[LAK on r2SCAN geometries] a-In–Ga–Zn–O with cation ratio In:Ga:Zn = 2:3:1, Ga atom (neighbours O at 1.87, 1.88, 1.96 and 2.12 Å; nearest metal Ga at 2.86 Å; 1.92 Å from the defect) with the most spin in its sphere at an O vacancy (charge +1; the missing O was bonded to 1 In and 2 Ga; nearest metals Ga at 1.9 Å, In at 2.6 Å, Ga at 2.8 Å, In at 3.2 Å and Ga at 3.5 Å) (remark: a learned potential made the glass; it may ionize in a larger cell; this form is never the stable one in HSE06): integrated s spin density within the atom's PAW sphere = 0.103 electrons, p contribution to the atom's net spin in its projector augmented-wave (PAW) sphere = 0.072 electrons, d-orbital spin population in the atom's PAW sphere = 0.001 electrons
[r2SCAN ΔSCF] amorphous InGaZnO4, O atom (of a hydroxyl; neighbours Ga at 2.02 Å (which has 5 O), In at 2.28 Å (6 O), In at 2.33 Å (5 O); H at 0.983 Å; 0.98 Å from the defect) at interstitial H (charge +1; as a hydroxyl; nearest metals In at 2.5 Å, In at 2.7 Å, In at 2.7 Å, Ga at 2.7 Å and Ga at 2.8 Å) (remark: a learned potential made the glass; without the cell's charged background, about 0.2 eV higher per unit of positive charge): O 1s binding energy relative to the average for oxygen in the defect-free film = 1.57 eV
[r2SCAN+rVV10] Mg-doped monoclinic HfO2 (P21/c) with Mg on 3.12% of cation sites and charge-compensating vacancies on 1.56% of O sites, epitaxially strained to the (001) plane of the polar phase at +1% biaxial strain, in its own lowest-energy orientation, single Hf31MgO63 SQS: average QTAIM atomic charge of Mg = 1.77 e, average QTAIM atomic charge of Hf = 2.72 e, average QTAIM atomic charge of O = -1.37 e
[ωB97M-V//r2SCAN+rVV10] aniline adsorbed on a free monolayer of MoS2, not dissociated, surface concentration 0.72E14 cm-2 (remark: not checked against measurements): ΔE_ads (negative means binding) = -0.75 eV
[PBEsol on r2SCAN geometries] Li at an Ti site in a-TiN, site-averaged (remark: not checked against measurements; a learned potential made the glass): formation energy of the substitutional atom, bulk Li and Ti references = 1.51 eV
[r2SCAN] amorphous In-Ga-Zn oxide (In:Ga:Zn = 5:1:3), Zn atom (bonded to 4 O; 3.10 Å from the defect) at interstitial H (charge -1; as a hydroxyl; nearest metals Zn at 2.4 Å, In at 2.5 Å, In at 2.6 Å, In at 2.9 Å and In at 3.1 Å) (remark: not checked against measurements; a learned potential made the glass; it may ionize in a larger cell; metals trap two of the electrons, and in HSE06 such forms are almost never as stable as charge +1; includes a lasting rearrangement of the glass; without the cell's charged background, about 0.2 eV higher per unit of positive charge; with the core hole its sign may differ): initial-state chemical shift of the Zn 1s binding energy from its mean in the defect-free film = 0.13 eV, Zn 1s binding energy shift in the initial-state approximation, relative to the same atom without the defect = -0.06 eV
[a collision-limit estimate on r2SCAN-D4//PBE0-D3(BJ)] gas-phase reaction WCl5(NH2) → WCl4(NH2) + Cl (remark: not checked against measurements): log10 of an upper bound on the high-pressure rate constant in s⁻¹ at 200 °C = -6.5, log10 of an upper bound on the high-pressure rate constant in s⁻¹ at 300 °C = -2.4, log10 of an upper bound on the high-pressure rate constant in s⁻¹ at 400 °C = 0.5
[detailed balance with unit sticking on optB88-vdW//rev-vdW-DF2] Co(CH2CHCH2)(CO)3* on Al/Co-terminated CoAl(110) (remark: the same calculation in rev-vdW-DF2 missed its lab check on binding energies): log10(k_d/s⁻¹) for desorption at 200 °C = 12.0, log10(k_d/s⁻¹) for desorption at 300 °C = 13.0, log10(k_d/s⁻¹) for desorption at 400 °C = 13.7